[PBEsol] Ge5SiSn4 (space group Cm): density of states within about 0.4 eV of the Fermi level = 0.075 states/eV per atom, highest zone-centre vibration of the computed cell = 361.2 cm⁻¹, energy of mixing from Sn2Si3 and Sn2Ge3 in the C2/m structure = 5.071 meV/atom
[r2SCAN+D3(BJ)] Cl3ISb4Se4 (space group Cm): volume = 29.8 Å³/atom
[r2SCANh] InGa3PAs3 (space group R3m), +3% uniaxial strain along [1-100]: theoretical band gap = 0.80 eV
[HSE06] CaPSY (space group R3m): theoretical smallest direct gap = 2.000 eV
[r2SCAN] HgMgSe4Zn2 (space group P3m1): lowest optical phonon at the zone centre (negative if imaginary) = 25.80 cm⁻¹
[LDA] AsBa2InO6 (space group Fm-3m): lowest optical phonon at the zone centre (negative if imaginary) = 109.2 cm⁻¹
[PBEsol] F6Rb3Rh (space group R-3): bulk modulus = 33 GPa
[r2SCAN] Pb5Pt6Sn (space group R32), -1.5% biaxial strain in the (0001) plane: theoretical band gap = 0.00 eV
[PBEsol] AuI2K (space group C2/m): static permittivity = 6.0
[SCAN] Hg2MgSnTe4 (space group I-4): theoretical band gap = 0.49 eV
[r2SCAN] K3HCl2 (space group P-3m1), -1.5% uniaxial strain along [11-20]: mean transverse strain = 0.441 %
[PET-OMat-S (machine-learned potential)] Ag2Al6Fe3Mn (space group I4mm): bulk modulus = 118 GPa
[BEEF-vdW] orthorhombic GdO3Sc, -3% uniaxial strain along [001], other dimensions held: theoretical band gap = 3.35 eV
[HSE06] zinc-blende BiGa: density of states within about 0.4 eV of the Fermi level = 0.054 states/eV per atom, highest zone-centre vibration of the computed cell = 192.1 cm⁻¹
[PBEsol] CoLu2MgO6 (space group R-3) (remark: without LO-TO splitting): top optical phonon = 691 cm-1
[PBEsol+SOC] FeGe2 (space group I4/mcm): density of states within about 0.2 eV of the Fermi level = 0.500 states/eV per atom, largest spin moment on one atom = 1.333 μB, largest orbital moment on one atom, in size = 0.022 μB; vs lab value: ordered moment 1 μB (for Fe, 4.2 K, approximate)
[PBEsol] La2O6SnSr (space group R-3): elastic Debye temperature = 369.3 K
[PBEsol] Ba2SrO3 (space group Immm): mean electron mass = 0.50 m_e
[PBEsol] As4Be2GeSn (space group I-4), -1% biaxial strain in the (001) plane: theoretical band gap = 0.51 eV
[HSE06] Hf2InW (space group P4/mmm): lowest optical phonon at the zone centre (negative if imaginary) = 94.16 cm⁻¹
[SG4] BiCs2LaS4 (space group P2/m): mean electronic relative permittivity = 6.043, long-wavelength refractive index (mean over directions) = 2.458
[HSE06] Mg6NPAs2 (space group Fm-3m): theoretical smallest direct gap = 1.511 eV, hole mass (harmonic mean over directions) = 0.208 m_e
[HSE12] C15 TiCo2 (space group Fd-3m), +3% biaxial strain in the (110) plane: theoretical band gap = 0.00 eV
[PET-MAD-S 1.6 (machine-learned potential)] HgMg3S3Te (space group Pmm2): volume = 25.8 Å³/atom
[optB88-vdW] HfZrRu2Sb2 (space group P-4m2): density of states within about 0.2 eV of the Fermi level = 1.366 states/eV per atom, shear modulus (Hill average) = 41.65 GPa, Young's modulus (Hill average) = 113.5 GPa, elastic constant C11 = 191.2 GPa, elastic constant C12 = 118.8 GPa, elastic constant C13 = 101.8 GPa
[BEEF-vdW] Cu2ZnGeTe2Se2 (space group P1): volume = 25.9 Å³/atom
[HSE06+D3] HISeTi (space group R3m): lattice constant a = 3.478 Å, lattice constant c = 20.95 Å, density = 5.784 g/cm³, mean distance to the nearest neighbour = 2.341 Å
[PBE0+SOC] Al2GeS (space group I-42d), -1.5% biaxial strain in the (110) plane: theoretical band gap = 2.36 eV
[r2SCAN+SOC] HfZr4 (space group Immm), +1% biaxial strain in the (010) plane: density of states within about 0.2 eV of the Fermi level = 0.823 states/eV per atom, energy relative to the unstrained cell = 3.035 meV/atom, mean in-plane stress, positive in tension = 1.995 GPa
[PBEsol] CInTaTi (space group P63mc): lowest optical phonon at the zone centre (negative if imaginary) = 61.26 cm⁻¹, resistivity from phonons at 300 K (in the basal plane) = 21.78 μΩ cm, resistivity from phonons at 300 K (along c) = 22.49 μΩ cm, electron-phonon coupling constant λ = 0.224, electrons' mean free path at 300 K = 13.64 nm
[PET-OMat-S (machine-learned potential)] As2Ga6InP5 (space group R3m): lowest optical phonon at the zone centre (negative if imaginary) = 33.10 cm⁻¹
[optB86b-vdW] FeO3Sr2 (space group Immm) (remark: doubtful: it includes the strain energy of another functional's geometry): energy of formation = -2.45 eV/atom